AM05 gives hexagonal Au1 Ge1 Lu1 (P63mc, No. 186) (+0.75% uniaxial strain along [11-20]) an energy relative to the unstrained cell of 0.497 meV/atom and a uniaxial stress, positive in tension of 1.010 GPa. PBEsol gives hexagonal Ag1 K5 S3 (P-62m, No. 189) (remark: without LO-TO splitting) a highest zone-center phonon of 259 cm⁻¹. revTPSS gives orthorhombic Nb2 O5 (Pmmn, No. 59) (remark: doubtful: it includes the strain energy of another functional's geometry) a formation energy of -2.61 eV per atom. Experimentally, Nb2 O5 (phase not stated) has a formation enthalpy of -462.96 kcal/mol (298 K). r2SCAN+rVV10 gives monoclinic Hf1 Pt1 S4 (P2/m, No. 10) (on the lattice of HfPtSe4) a theoretical band gap of 1.00 eV. r²SCAN predicts that Sc3NiO6 (Cmc21) has a theoretical gap between filled and empty bands at the mesh's k-points, which can be wider than the band gap (0 if under 0.1 eV) of 1.15 eV. MACE-MPA-0 (machine-learned potential) gives tetragonal Al4 Cu3 Ti7 (P4mm, No. 99) a volume of 15.4 Å³ per atom. PBE gives orthorhombic CsPbBr3 (-2.4% biaxial strain in the (001) plane) an energy relative to the unstrained cell of 3.647 meV/atom and a mean in-plane stress, positive in tension of -0.637 GPa. PW91 gives orthorhombic Hf1 N4 Ti2 Zr1 (Cmmm, No. 65) (+4.5% biaxial strain in the (001) plane) a theoretical band gap of 0.00 eV. vdW-DF gives hexagonal Mo1 Se1 Te1 (P-6m2, No. 187) a theoretical band gap of 0.20 eV. PBE predicts that α-TeO2 (P41212, No. 92) has a lattice constant a of 4.976 Å, a lattice constant c of 7.628 Å, a density of 5.612 g/cm³ and a mean distance to the nearest neighbour of 1.912 Å. As measured, TeO2 (P41212) has a = 4.8 Å (tetragonal) and a density of 5.9 g/cm³. PBEsol gives a free-standing 2D crystal of Mo1 O8 V2 (+0.5% uniaxial strain along a shortest lattice vector) (remark: doubtful) an ionization energy of 8.23 eV. PBE predicts that NaLuO2 (I41/amd) (+0.75% biaxial strain in the (001) plane) has a lowest optical phonon at the zone centre (negative if imaginary) of 92.41 cm⁻¹, a mean electronic relative permittivity of 3.647, a long-wavelength refractive index (mean over directions) of 1.910 and a birefringence (extraordinary less ordinary index) of 0.016.